3C-SiC [F-43m], Fe on C's site, neutral, Fe relaxed off the site, like an interstitial beside a vacancy | r²SCAN | iron–silicon separation (3 closest Si atoms neighbouring Fe or its initial position): 2.06 Å | Fe–Si bond-stretching force constant k (3 closest Si among the neighbours of Fe and of its original site): 15.0 eV/Å² | iron–carbon separation (3 closest C atoms neighbouring Fe or its initial position): 2.23 Å | Fe–C bond-stretching force constant k (3 closest C among the neighbours of Fe and of its original site): 3.1 eV/Å² | Fe–Si distance (4th nearest Si among the neighbors of Fe and of its original site): 2.82 Å | k_stretch(Fe–Si) for the 4th closest Si to Fe among those adjacent to it or to its initial site: -3.7 eV/Å²
zinc-blende GeSi, iron replacing germanium, ordered structure, neutral charge state | HSE (remark: from a small supercell, whose images affect the defect strongly) | distance between Fe and its 4 nearest Si neighbours: 2.27 Å | Fe–Si bond-stretching force constant (4 nearest Si neighbours): 8.1 eV/Å²